## a free-standing (201) film of 8 cation layers cut from antipolar orthorhombic (Pbca) Hf0.5Zr0.5O2, indexed on a 10.0 × 5.2 × 5.1 Å cell, Hf and Zr in alternate planes, with 6 H2O taken up on each face per 75 Å² cell
r²SCAN+rVV10 results
remark: not checked against measurements; some molecules are loosely bound and turn easily; sensitive to the arrangement of H; the k-mesh can miss a band edge
electron affinity from the bulk band edge for the surface with the higher vacuum level: 2.52 eV
electron affinity measured from the bulk E<sub>C</sub> to the lower of the two surface vacuum levels: 2.29 eV

## a free-standing (110) film of 6 cation layers cut from rutile (P42/mnm) TiO2, 2×1 cell, bare, doped with 2 Ga for Ti and 1 O vacancy per 38 Å² cell, dopants in the second cation layer
one-shot HSE06 on r²SCAN+rVV10 orbitals and geometries results
remark: not checked against measurements; one-shot gaps come out too wide in this compound; the k-mesh can miss a band edge
surface electron affinity on the side of the slab closer to the dopants: 4.84 eV
electron affinity of the far surface: 4.44 eV
theoretical bandgap energy (counting any surface states): 3.90 eV

## isolated slab of 6 cation layers cleaved from bulk rutile TiO<sub>2</sub> (P42/mnm) along the (110) plane, p(2×1), clean surfaces, 1 Zr on Ti sites per 38 Å², dopants in the central layers
one-shot HSE06 on r²SCAN+rVV10 orbitals and geometries results
remark: not checked against measurements; one-shot gaps come out too wide in this compound; the k-mesh can miss a band edge
electron affinity (EA) at the higher-vacuum-level face: 4.54 eV
lower-vacuum-level-side electron affinity: 4.33 eV
theoretical bandgap energy (counting any surface states): 3.88 eV

## slab model of the monoclinic HfO<sub>2</sub> (011) surface (P21/c, free-standing, 8 cation layers), double-sided H<sub>2</sub>O adsorption, 5 per side per 37 Å² cell
one-shot HSE06 on r²SCAN+rVV10 orbitals and geometries results
remark: not checked against measurements; some molecules are loosely bound and turn easily; sensitive to the arrangement of H; the k-mesh can miss a band edge
electron affinity from the bulk CBM, averaged over both surfaces: 0.76 eV

## vacuum-separated ZrO<sub>2</sub> (011) slab containing 8 cation planes and constructed from the nonpolar orthorhombic structure (space group Pbcn), indices defined for lattice constants 5.0, 5.6, 5.2 Å, nothing adsorbed
one-shot HSE06 on r²SCAN+rVV10 orbitals and geometries results
remark: not checked against measurements; the Pbcn crystal isn't quite a minimum; it may have no barrier to the lower form; only metastable; the k-mesh can miss a band edge
electron affinity from the bulk CBM, averaged over both surfaces: 0.79 eV

## isolated TiO<sub>2</sub>(100) slab of 8 cation layers cleaved from bulk anatase (I41/amd), 2×1 supercell of 72 Å², on each face 2 O sites each replaced by 2 Cl
r²SCAN+rVV10 results
remark: not checked against measurements; the k-mesh can miss a band edge
electron affinity from the bulk CBM, averaged over both surfaces: 6.25 eV

## freestanding (001)-oriented film of θ-phase Al<sub>2</sub>O<sub>3</sub> (C2/m, 6 cation layers thick), 11.8 × 2.9 × 5.6 Å cell setting, -2% equibiaxial strain, adsorbate-free
HSE06 on r²SCAN+rVV10 geometries results
remark: not checked against measurements; the k-mesh can miss a band edge
electron affinity from the bulk CBM, averaged over both surfaces: 4.35 eV

## 6-cation-layer free-standing (001) slab of α-PbO<sub>2</sub>-structured SnO<sub>2</sub> (Pbcn), 2×1 slab with HF adsorbed on both sides, 3 per 54 Å² on each, indexed to a 4.7 × 5.7 × 5.2 Å cell
r²SCAN+rVV10 results
remark: not checked against measurements; sensitive to the arrangement of H; the k-mesh can miss a band edge
electron affinity from the bulk CBM, averaged over both surfaces: 6.85 eV